{"formula": "V_O defect in the interface region of a-SiO2 on a-InGaZnO4", "case": "distance to interface 2 = 3.1 Å, in a-InGaZnO4, nearest neighbors 1 × Ga, 1 × In, 1 × Zn", "xc": "HISS", "remark": "one site in one model; a metastable level in HSE06; the glass itself may hold the carrier; the same calculation in HSE06 missed its lab check", "(+1/0) charge transition level above the VBM of amorphous InGaZnO4 [eV]": 2.82}
{"formula": "HfZrO4", "sg": "Pc", "case": "Al on Hf's site next to F on O's site, an ordered alloy, in its lowest form at each charge", "xc": "DFT-r2SCAN", "remark": "the supercell may bias an open shell's anisotropy; not checked against measurements", "lowest of the three principal elastic dipole components, charge -1, Fermi level pinned to the VBM (positive = lattice dilation) [eV]": -2.0, "P_2 (principal elastic dipole components ordered P_1 ≤ P_2 ≤ P_3, positive = expansive), q = -1, E_F = E_VBM [eV]": 0.8, "elastic dipole tensor, max. principal value (q = -1, E_F at VBM, > 0 for expansion) [eV]": 5.0}
{"formula": "amorphous In-Ga-Zn-O (In:Ga:Zn = 2:3:1)", "case": "O atom (bonded to 2 In and 2 Ga; 3.76 Å from the defect) at interstitial H (charge -1; as H on metal; nearest metals In at 1.8 Å, In at 2.1 Å, Ga at 2.9 Å, In at 3.0 Å and Ga at 3.4 Å)", "xc": "DFT-r2SCAN", "remark": "not checked against measurements; a learned potential made the glass; usually not the lowest form at this charge; without the cell's charged background, about 0.2 eV higher per unit of positive charge; with the core hole its sign may differ", "initial-state O 1s core-level shift (CLS) from the mean O binding energy in the defect-free film [eV]": -0.30, "change in the atom's initial-state O 1s binding energy on introducing the defect [eV]": -0.31}
{"formula": "ZB GaN:Be,O (4.17% of cations replaced by Be, 4.17% of anions by O)", "case": "stress-free, Ga46Be2N46O2 SQS supercell, one configuration", "xc": "HSE06 on r2SCAN+rVV10 geometries", "remark": "not checked against measurements", "energy relative to the wurtzite-type (B4) structure [meV per formula unit]": 19.4}
{"formula": "gaseous 4-methylamino-3-penten-2-one (Hacnac)", "case": "C atom (bonded to O and 2 C), molecule in isolation", "xc": "r2SCAN on r2SCAN+rVV10 geometries", "net Bader charge of the carbon atom in the ground state [e]": 0.89, "Bader charge on C in the core-hole state, including the charge of the hole [e]": -0.29}
{"formula": "PF3⁻ formation via Rh atom loss upon electron attachment to gas-phase Rh(PF3)", "xc": "B2GP-PLYP-D3(BJ)//ωB97X-D3(BJ)", "remark": "not checked against measurements; a ground state's spin is unsure; an atom's spin-orbit lowering may be too small", "thermodynamic threshold (T = 0 K) [eV]": 2.72}
{"formula": "reaction CO(g) → C(g) + O(g)", "xc": "CCSD(T)//ωB97X-D3(BJ)", "remark": "not checked against measurements", "bond dissociation energy D_0 [eV]": 11.00}
{"formula": "gas-phase dissociative electron attachment e⁻ + Mn(EtCp) → Mn + EtCp⁻", "xc": "ωB97M-V//ωB97X-D3(BJ)", "remark": "not checked against measurements; unsure, as CCSD(T) disagrees", "thermodynamic threshold (T = 0 K) [eV]": 0.42}
{"formula": "quartz (SiO2)", "sg": "P3221, trigonal", "case": "C replacing O next to C replacing O (C_O–C_O), charge -1, spin 1/2, about C1 symmetry, nucleus: C with 1 C at 1.48 Å and 2 Si at 1.80 to 1.81 Å, part of the defect and with the most spin", "xc": "DD-PBE0 on HSE06 geometries", "carbon-13 contact hyperfine coupling [MHz]": 29.8, "b(¹³C) (where A∥ = a + 2b) [MHz]": 35.0, "integrated spin magnetization in the atom's Voronoi volume [electrons]": 0.391}
{"formula": "a-SiO_x with x = 1.5 (simulation cell: Si44O66)", "case": "one H2O molecule, most stable site in a single supercell, center 2.78 Å from the nearest unperturbed host atom, shortest guest–host distance d(H–O) = 2.02 Å", "xc": "r2SCAN on r2SCAN+rVV10 geometries", "remark": "not checked against measurements; the glass is a bond-switching model", "gas insertion energy E_ins (w.r.t. the free gas, negative for binding) [eV]": -0.44}
{"formula": "beta-Ga2O3", "sg": "C2/m", "case": "Ni on Ga's site, charge 0, spin 1/2, on the Ga site with 6 O at a mean 2.00 Å, about C1 symmetry, nucleus: Ga with 6 O at 1.90 to 2.12 Å, 3.04 Å from the atom with the most spin", "xc": "DD-PBE0 on HSE06 geometries", "⁶⁹Ga quadrupole coupling constant [MHz]": 13.8, "integrated spin magnetization in the atom's Voronoi volume [electrons]": 0.000}
{"formula": "monoclinic ZrO2", "sg": "P21/c", "case": "vacancy on O's site, fourfold O site, charge +2, no free-carrier scattering, 1e20 defects/cm³, 300 K, relaxation-time approximation", "xc": "HSE06 (partly with r2SCAN force constants) + T-matrix and Boltzmann transport", "remark": "the same calculation in r2SCAN missed its lab check on dopants that give free carriers; the defect's scattering is probably a little low; the host's anharmonic force constants fit less well than usual; a lower structure may have been missed; this charge state may not be the stable one", "frequency below which phonons carry 50% of the heat [THz]": 2.6, "cutoff phonon mean free path for 50% accumulation of κ_lat [nm]": 31}
{"formula": "gaseous TaHF2", "case": "name: difluorohydridotantalum", "xc": "r2SCAN-D4//ωB97X-D3(BJ)", "remark": "not checked against measurements; a ground state's spin is unsure", "IP_vert [eV]": 8.46, "ionization energy (adiabatic) [eV]": 8.10, "E(neutral) − E(anion) with both at the neutral equilibrium geometry [eV]": 0.73, "adiabatic electron affinity (AEA) [eV]": 0.75}
{"formula": "SiH4 on clean α-Al2O3(1-102)", "case": "adsorbed without dissociation, 0.82/nm²", "xc": "r2SCAN+rVV10", "distortion energy of the surface on adsorption [eV]": 0.70, "deformation energy of the adsorbate [eV]": 1.94, "interaction energy (E_int) of the distorted fragments, adsorbate and surface [eV]": -3.54, "dispersion component of the adsorption energy from the nonlocal correlation functional [eV]": -0.22, "ΔZPE of adsorption [eV]": 0.11, "highest adsorbate harmonic frequency [cm⁻¹]": 2242}
{"formula": "clean molybdenum (110) surface", "case": "reaction Ru(tmm)(CO)3 → C7H5O3Ru* + H* (by C-H scission; Ru(tmm)(CO)3 = tricarbonyl(trimethylenemethane)ruthenium), 1.12 nm² periodic slab, gas held at 10 Pa", "xc": "transition-state theory on r2SCAN+rVV10", "remark": "this method missed its lab check on sticking probabilities; assumes that the H is carried off; the adsorbed molecule has a nearly broken bond; with estimated vibrations", "log10(r_net / s⁻¹) per site at 150 °C, competing reactions neglected": 4.2, "log10(r_net / s⁻¹) per site at 250 °C, competing reactions neglected": 4.2, "log10(r_net / s⁻¹) per site at 350 °C, competing reactions neglected": 4.1, "log10(r_net / s⁻¹) per site at 450 °C, competing reactions neglected": 4.1}
{"formula": "first intermediate in the aqueous cleavage of the Si-O bond of SiF3-OSiH3 (a cluster model of SiO2) by F⁻", "case": "3 further explicit waters, etchant at 1 mol/L, associative path; at this point: adduct", "xc": "ωB97M-V/SMD//B3LYP-D4", "Wiberg bond index of the Si–O bond to the leaving group": 0.67, "q_IAO(central Si) [e]": 2.05, "IAO charge q(O) of the leaving atom [e]": -1.01}
{"formula": "MoO2Br2 adsorbed on Mo/N-terminated β-Mo2N(001)", "xc": "rev-vdW-DF2", "remark": "this method missed its lab check on binding energies", "harmonic Gibbs free energy of adsorption at 10 Pa and 200 °C [eV]": -4.01, "harmonic Gibbs free energy of adsorption at 10 Pa and 300 °C [eV]": -3.71, "harmonic Gibbs free energy of adsorption at 10 Pa and 400 °C [eV]": -3.41}
{"formula": "layered hexagonal (held flat) GaN with Zn on 4.17% of the cation sites and Ta on 2.08% of the cation sites", "case": "stress-free, one quasi-random Ga45Zn2TaN48 cell", "xc": "DFT-r2SCAN", "remark": "not checked against measurements", "unit-cell parameter a [Å]": 3.309, "c-axis lattice constant [Å]": 4.759}
{"formula": "(Zn, Si) co-doped layered hexagonal AlN with 8.33% Zn and 8.33% Si on the cation sites, layers held flat", "case": "in-plane lattice fixed to that of wurtzite (0001) at -2% biaxial strain, one Al40Zn4Si4N48 special quasirandom structure", "xc": "DFT-r2SCAN", "remark": "not checked against measurements", "relative energy (wurtzite film = 0) [meV per formula unit]": 610.4}
{"formula": "the Σ5 (210)[001] symmetric tilt grain boundary in fluorite NiSi2", "xc": "DFT-PBEsol", "remark": "not checked against measurements; a lower structure may exist", "interfacial energy of the grain boundary [J/m^2]": 0.893}
{"formula": "Re_B defect in a freestanding h-BN monolayer", "xc": "r2SCAN+rVV10", "remark": "the conduction band edge is a weakly bound state; such values missed their lab check", "donor ionization energy (0/+1) [eV]": 3.79, "E_c − ε(-1/0) [eV]": 0.64}
{"formula": "Ni", "sg": "Fm-3m", "case": "Cl migration by the interstitial mechanism, ferromagnetic, at the highest saddle for diffusion in three dimensions, Cl next to 4 Ni", "xc": "RPBE", "shortest Cl-Ni interatomic distance [Å]": 1.99, "shortest distance from Cl to any Ni site of the undistorted host lattice [Å]": 1.45, "jump length λ of the chlorine atom [Å]": 1.53}
{"formula": "reaction NH3* + O* → NH2* + OH* on the Al/Ir-terminated IrAl(110) surface", "xc": "harmonic transition-state theory on RPBE//rev-vdW-DF2", "remark": "the saddle has no imaginary mode on a rigid slab", "log10 of the forward rate coefficient in s⁻¹ per surface site at 200 °C, for unit coverages of the reactants": 2.9, "log10 of the forward rate coefficient in s⁻¹ per surface site at 300 °C, for unit coverages of the reactants": 4.5, "log10 of the forward rate coefficient in s⁻¹ per surface site at 400 °C, for unit coverages of the reactants": 5.6, "log10 of the reverse rate constant in s⁻¹ at 300 °C, per site at unit coverages": 7.8}
{"formula": "polar orthorhombic (Pca2_1) ZrO2, La on 3.12% of cation sites, Y on 3.12% of cation sites, compensating O vacancies on 1.56% of O sites", "case": "σ = 0, Zr30LaYO63 SQS (one configuration), monodomain, direction 1 = longest axis, direction 3 = +P defined from the fluorite structure", "xc": "DFT (LDA)", "remark": "not checked against measurements", "C11 [GPa]": 379, "C22 [GPa]": 364, "C33 [GPa]": 354, "C23 [GPa]": 122, "C13 [GPa]": 125, "C12 [GPa]": 156}